Calculated properties

| crystal | space group | system | functional | remark | result |
|---|---|---|---|---|---|
| diamond cubic elemental silicon | - | antimony–vacancy defect pair (Sb_Si–V_Si), ground-state configuration in each charge state | r2SCAN | the spin is unsure | trap level Et − Ev (0/1−) 0.51 eV; shift per unit pressure of the (0/-1) defect level measured from the valence band edge, ET − EV -27 meV/GPa; pressure coefficient of the depth of the (0/-1) charge transition level below the conduction band edge 10 meV/GPa |
| monoclinic ZrO2 | P21/c | Pd on Zr's site, net spin 1 μB at charge +1 and 0 μB at charge 0 | r2SCAN | the same atoms are lower as another defect; the host itself traps this carrier about as well; this method missed its lab check | trap level Et − Ev (1+/0) 0.02 eV; trap depth Ec − Et (1+/0) 4.14 eV |
| vacancy of Pt beside an adatom of H in free-standing monolayer 1T-PtSe2 | - | - | rev-vdW-DF2 | the same atoms are lower as another defect; such values missed their lab check | trap level Et − Ev (1+/0) 0.54 eV; trap depth Ec − Et (1+/0) 0.76 eV; vacuum-referenced (+1/0) charge transition level -5.32 eV |
| wurtzite GaN | P63mc | Cd on Ga's site next to interstitial F, in its lowest form at each charge | HSE06 | the pair may not be bound; not checked against measurements | trap level Et − Ev (1−/2−) 1.24 eV; shift per unit pressure of the (-1/-2) defect level measured from the valence band edge, ET − EV 4 meV/GPa; pressure coefficient of the depth of the (-1/-2) charge transition level below the conduction band edge 34 meV/GPa |